DFT results

| crystal | system | functional | remark | shortest bond length C-H [Å] | longest bond length C-H [Å] | bond length C-N [Å] | bond length C-C [Å] | height above the adsorbate-free surface's top heavy atom [Å] |
|---|---|---|---|---|---|---|---|---|
| pristine β-Si₃N₄(0001) | C atom (bonded to 2 H, N and C; one of 6 alike) of intact adsorbed Ta(NtBu)(NEt2)3, coverage 0.67 per nm² | r²SCAN+rVV10 | the surface is metastable, as it has a lower form | 1.08 | 1.10 | 1.48 | 1.53 | 5.4 |